{"compound": "RhY3", "space_group": "#62", "method": "r²SCAN+D4", "formation energy [eV/atom]": -0.50}